First-principles data

Task: estimate the r2SCAN+rVV10//rev-vdW-DF2 result for the reaction CH2N* → HCN* + H* on Ru(10-11) (remark: not checked against measurements).
Answer: reaction energy relative to isolated adsorbed species, without coadsorbate interactions -0.34 eV

Task: estimate the r2SCAN+rVV10//rev-vdW-DF2 result for the reaction Mo(PhEt)2* → Mo(cyclo[C(CHCH3)CHCHCHCHCH])(PhEt)* + H* on Mo(321) (PhEt: ethylbenzene) (remark: this method puts whole depositions too far uphill; close to its periodic image, so may depend on the cell's size).
Answer: reaction energy relative to isolated adsorbed species, without coadsorbate interactions -0.94 eV